ordered PbCd1.5Hg0.5SeTe2 (Cm) / PBE0 (remark: doubtful: it includes the strain energy of another functional's geometry) / enthalpy of mixing ΔH_mix from the Cm end members PbCd2SeTe2 and PbHg2SeTe2 -2.597 meV/atom
HgCdPbSeTe2 (Cm) / PET-MAD-S 1.6 (machine-learned potential) (remark: doubtful: the cell and its end members may not have kept one structure) / enthalpy of mixing ΔH_mix from the Cm end members PbCd2SeTe2 and PbHg2SeTe2 2.084 meV/atom